Calculated properties

With PBEsol, we obtain for Sc4RuCuAgGa [R-3m, no. 166] (periodic 2/2 multilayer) an electronic density of states near the Fermi level (within about 0.4 eV) of 0.620 states/eV per atom. Calculations on LaCuAuGe2 [I-4m2, no. 119] with BLYP yield an electronic density of states near the Fermi level (within about 0.4 eV) of 0.275 states/eV per atom. Calculations on NbSiC2 [Pmc21, no. 26] with r²SCAN yield an electronic density of states near the Fermi level (within about 0.4 eV) of 0.362 states/eV per atom. With HSE06, we obtain for Cr3Mo3Ge2 [R32, no. 155] (periodic 1/1 multilayer) an electronic density of states near the Fermi level (within about 0.4 eV) of 0.464 states/eV per atom. Calculations on ordered Os4Al0.5Ga0.5 [P4/m, no. 83] (periodic 1/1 multilayer) with WC yield an electronic density of states near the Fermi level (within about 0.4 eV) of 0.960 states/eV per atom. Calculations on Na2NiCuAs2 [P-6m2, no. 187] with HSE06 yield an electronic density of states near the Fermi level (within about 0.4 eV) of 0.485 states/eV per atom, a Hill shear modulus of 18.69 GPa, a modulus of elasticity (Hill average) of 49.56 GPa, a C11 of 120.4 GPa, a C12 of 86.03 GPa and a C13 of 20.17 GPa. Calculations on Mn2PtNi3 [P4/mmm, no. 123] with LDA yield an electronic density of states near the Fermi level (within about 0.4 eV) of 1.204 states/eV per atom, a spin polarisation near the Fermi level of 18.39 % and a largest local magnetic moment (spin contribution) of 3.102 μ_B. Calculations on ordered Ta1.5Nb1.5Te [R-3, no. 148] (periodic 2/2 multilayer) with HSE06 yield an electronic density of states near the Fermi level (within about 0.4 eV) of 0.420 states/eV per atom.